| Formula | Symmetry | Theory | Average volume per atom [Å^3/atom] |
|---|---|---|---|
| WMo3Se8 | Pmm2 | r2SCAN+rVV10 | 20.7 |